DFT results

formula, symmetry, method, band gap by r2SCANh [eV], excess of the least direct gap over the band gap by r2SCANh [eV]
BaSrCrRuO6, F-43m, r2SCANh, 1.77, 0.14
cubic Sr2CrTiO6, Fm-3m, r2SCANh, 0.97, 0.00